First-principles data

According to r2SCAN+rVV10, GaAlTe2 (Cm) has a volume of 31.0 Å³ per atom.